First-principles data

Task: estimate the HSE result for AgPSe (space group Pnma).
Answer: calculated E$_g$ 0.0 eV